Computed values

Compound & System & Theory & Remark & d(Mo–N) at the transition state for the bond being cleaved [angstrom] & ν$_{imag}$ of the transition state (magnitude, slab frozen) [cm-1] & net Bader charge on the adsorbate in the activated complex [e] & E$_{ZPE}$(TS) − E$_{ZPE}$(IS) [eV] \\
\hline
loss of NH$_{2}$ from Mo(N(CH$_{3}$)$_{2}$)4(NH$_{2}$)* to give Mo(N(CH$_{3}$)$_{2}$)4* + NH$_{2}$* on Mo/N-terminated β-Mo$_{2}$N(001) & - & rev-vdW-DF2 & - & 3.42 & 75 & -1.19 & -0.07 \\
elementary step Mo((CH$_{3}$)$_{3}$CN)2Cl$_{2}$* → Mo((CH$_{3}$)$_{3}$CN)Cl$_{2}$* + (CH$_{3}$)$_{3}$CN* on an O-precovered (11.4 nm⁻²) Mo(110) slab & 1.75 nm² cell & rev-vdW-DF2 & the layer has a lower arrangement that the search missed; the layer rearranges into a higher form than its reference, and a lower one may exist & 2.84 & 90 & -1.05 & -0.02 \\